Compound	Case	Theory	Energy of the next electron configuration found above the lowest (0.35 Å apart) [eV]	Energy of the next electron configuration found above the lowest (0.4 Å apart) [eV]	Energy of the next electron configuration found above the lowest (0.45 Å apart) [eV]	Energy of the next electron configuration found above the lowest (0.6 Å apart) [eV]	Energy of the next electron configuration found above the lowest (0.7 Å apart) [eV]	Energy of the next electron configuration found above the lowest (1 Å apart) [eV]
an isolated pair of neutral Ge and Nb atoms	lowest electronic state found	scalar-relativistic r2SCAN	0.92	0.10	0.33	0.07	0.60	0.82